Calculations on C21H36O8 (space group P1) with r2SCAN+rVV10 yield an average QTAIM charge of C of 0.32 e, an average QTAIM charge of H of 0.08 e and an average QTAIM charge of O of -1.21 e.